Relaxed structures from a DFT study of Sn on Si's site next to interstitial H in SiO2 (P3221)

They can include metastable forms and reference structures, such as a clean host or a free molecule. Learned potentials proposed many of the starting structures, and made any amorphous part.

A periodic cell (HO96Si47Sn, net moment 1 μB), relaxed in r2SCAN:
145
Lattice="-12.2978 4.2601 0 -2.4596 -12.7802 0 7.3787 4.2601 10.8319" pbc="T T T"
Si -6.118 -10.516 0.017
Si -8.558 -6.276 0.022
O -2.223 -5.973 0.537
H -2.232 -12.04 0.551
O -4.655 -10.277 0.644
O -9.557 -1.82 0.646
O -4.648 -1.773 0.639
O -7.071 2.524 0.644
O -7.098 -6.051 0.66
O -12.037 2.566 0.679
O -2.212 -11.224 1.079
O -12.061 -2.501 1.062
O -7.093 -2.528 1.144
O -2.196 -2.519 1.133
O -9.55 1.81 1.126
O -9.563 -6.786 1.169
O -4.632 -6.731 1.159
O -11.997 -5.664 1.217
O -4.634 1.773 1.206
Si -1.217 -6.484 1.698
Si -3.649 -10.832 1.773
Si -6.088 -6.533 1.823
Si -8.545 -2.3 1.809
Si -3.65 -2.287 1.802
Si -10.996 2.019 1.797
Si -6.099 2.023 1.83
Si -10.916 -6.52 2.014
O -1.698 -7.854 2.374
O -11.49 0.605 2.391
O -1.772 0.601 2.437
O -11.472 -7.968 2.471
O -6.572 -7.931 2.47
O -9.046 -3.685 2.472
O -4.169 -3.66 2.469
O -6.635 0.638 2.454
O -3.43 -9.725 2.911
O -1.127 -5.355 2.854
O -6.042 -5.415 2.99
O -8.475 -1.165 2.959
O -3.587 -1.18 2.98
O 1.363 -1.154 2.989
O -6.04 3.146 2.993
O -10.623 -5.636 3.332
Si -2.561 -8.526 3.544
Si -0.155 -4.27 3.536
Si -7.533 -8.512 3.636
Si -5.094 -4.285 3.642
Si -7.554 -0.01 3.61
Si -2.669 -0.024 3.625
Si -9.985 4.246 3.626
Si -9.854 -4.289 3.739
O -3.544 -7.421 4.189
O -1.053 -3.099 4.183
O 1.393 1.157 4.24
O -8.42 -7.321 4.264
O -10.893 -3.185 4.285
O -6.023 -3.153 4.32
O -8.5 1.12 4.268
O -3.6 1.109 4.292
O -1.599 -9.099 4.71
O 0.748 -4.933 4.698
O -4.152 -4.936 4.785
O -6.597 -0.625 4.756
O -1.702 -0.63 4.772
O -9.084 3.63 4.815
O -4.171 3.616 4.807
O -8.833 -4.746 4.909
Si -3.588 -6.328 5.375
Si 1.307 -6.274 5.392
Si -6.085 -1.99 5.443
Si -1.144 -2.017 5.377
Si -8.554 2.243 5.431
Si 1.344 2.297 5.385
Si -8.444 -6.22 5.452
Si -3.656 2.232 5.455
O -2.123 -6.07 5.999
O 0.298 -1.759 6.048
O -9.525 -1.734 6.001
O -6.967 -6.075 6.07
O -4.609 -1.744 6.051
O -7.088 2.494 6.054
O -2.189 2.475 6.077
O 2.792 2.515 6.053
O -4.536 -6.91 6.548
O -2.152 -2.586 6.508
O 0.314 1.836 6.54
O 0.334 -6.742 6.594
O 2.748 -2.514 6.6
O -7.08 -2.4 6.65
O -4.652 1.732 6.629
O -7.029 6.066 6.587
Si -5.985 -6.661 7.201
Si -1.141 -6.52 7.203
Si -3.589 -2.302 7.171
Si -8.573 -2.182 7.228
Si 1.293 -2.231 7.234
Si -6.12 1.997 7.248
Si -1.132 2.032 7.214
Si 3.798 2.022 7.215
O -4.164 -3.656 7.824
O -4.13 4.752 7.795
O -1.647 -7.898 7.872
O 3.219 -7.823 7.889
O 0.762 -3.603 7.89
O -6.7 0.642 7.905
O -1.582 0.628 7.873
O 3.272 0.642 7.87
O -1.115 -5.378 8.346
O -3.432 -1.167 8.323
O -5.874 -5.607 8.406
O 3.662 -5.283 8.353
O 1.352 -1.072 8.359
O -6.056 3.118 8.412
O -1.082 3.15 8.381
O 3.846 3.139 8.38
Si 2.295 -8.486 9.034
Si -5.078 -4.337 8.982
Si -0.186 -4.248 9.025
Si 4.503 -4.078 9.022
Si -2.538 -0.002 9.001
Si 2.266 0.087 9.01
Si -5.065 4.24 9.008
Si -0.15 4.296 9.03
O 3.566 -2.84 9.48
O -6.171 -3.331 9.586
O -3.535 1.113 9.619
O 1.312 1.262 9.572
O -1.087 5.455 9.641
O 1.322 -7.386 9.697
O -1.132 -3.113 9.669
O -5.948 5.427 9.652
O 0.73 -4.881 10.197
O -4.08 -4.818 10.168
O -1.671 -0.616 10.214
O -4.101 3.634 10.152
O 0.741 3.703 10.243
O 5.695 3.663 10.195
O 3.114 -0.45 10.282
O 5.209 -4.544 10.388
Sn -5.591 -1.557 10.361
Si 3.658 -1.883 10.791
Si -3.617 2.237 10.789
Si 1.269 2.292 10.82
Si 6.205 2.266 10.827
Si -1.143 6.568 10.814
